In3Sn [P4/mmm], neutral In vacancy (site 1 of 2), 32-atom cell, In-rich | r²SCAN (remark: doubtful) | E_f: 0.22 eV